DFT results

crystal	space group	functional	calculated lowest direct energy gap at the G0W0 level including spin–orbit interaction [eV]	calculated difference between the direct and fundamental band gaps (G0W0+SOC) [eV]
Tl2ThTe3	C2/m	G0W0@r2SCAN (with r2SCAN's spin-orbit coupling added)	2.67	0.58
RuTeSe	P213	G0W0@r2SCAN (with r2SCAN's spin-orbit coupling added)	0.68	0.17
wurtzite magnesium selenide	-	G0W0@r2SCAN (with r2SCAN's spin-orbit coupling added)	4.51	0.00
MgSbF5	C2/c	G0W0@r2SCAN (with r2SCAN's spin-orbit coupling added)	8.06	0.02
Ag2HgSnSeS3	P1	G0W0@r2SCAN (with r2SCAN's spin-orbit coupling added)	1.06	0.00
LiBiMgO4	Imma	G0W0@r2SCAN (with r2SCAN's spin-orbit coupling added)	2.84	0.00
LaAgTe2	P2/m	G0W0@r2SCAN (with r2SCAN's spin-orbit coupling added)	1.74	0.43
Bi3AlS6	Cmc21	G0W0@r2SCAN (with r2SCAN's spin-orbit coupling added)	1.79	0.15
orthorhombic germanium monosulfide	Pnma	G0W0@r2SCAN (with r2SCAN's spin-orbit coupling added)	1.82	0.00
MgTeO4	P2/c	G0W0@r2SCAN (with r2SCAN's spin-orbit coupling added)	4.66	0.10
GaAlN2	P3m1	G0W0@r2SCAN (with r2SCAN's spin-orbit coupling added)	4.69	0.00
indium vanadate (InVO4)	P-1	G0W0@r2SCAN (with r2SCAN's spin-orbit coupling added)	3.85	0.22
Ba4Zr3O10	I4/mmm	G0W0@r2SCAN (with r2SCAN's spin-orbit coupling added)	5.44	0.21
Cs2AgTaTe4	Fddd	G0W0@r2SCAN (with r2SCAN's spin-orbit coupling added)	2.78	0.17
hieratite (potassium fluorosilicate)	-	G0W0@r2SCAN	13.15	0.00
defect chalcopyrite HgGa2Se4	I-4	G0W0@r2SCAN (with r2SCAN's spin-orbit coupling added)	1.96	0.00